DFT results

Formula	Theory	Ni-P distance in the transition state (breaking bond) [Å]	Magnitude of the transition state's imaginary frequency (rigid slab) [cm-1]	Net Bader charge on the adsorbate in the transition state [e]	Zero-point correction to the forward barrier [eV]
Ni(PF<sub>3</sub>)(a) → Ni(a) + PF<sub>3</sub>(a) on the NiSi<sub>2</sub>(111) surface terminated by Si	rev-vdW-DF2	3.63	28	-0.33	-0.04